{"formula": "monoclinic TaNb4Se2S2", "sg": "No. 12", "case": "P atom occupying a S lattice site, on 1 of 6 sublattice sites", "xc": "PET-OMAD-S (machine-learned potential)", "substitution energy [eV]": 0.24}